Simulation summary

- 6H-SiC (P6_3mc, hexagonal), starting from P63mc structure 2: DFT (r2SCAN) (remark: doubtful: it includes the strain energy of another functional's geometry) ΔE (vs. R3m phase) -0.03 meV per atom